First-principles data

According to ωB97X-D3(BJ), gaseous MoBr(CO)4 (name: bromotetracarbonylmolybdenum) has a maximum C-Mo-C angle of 180 °.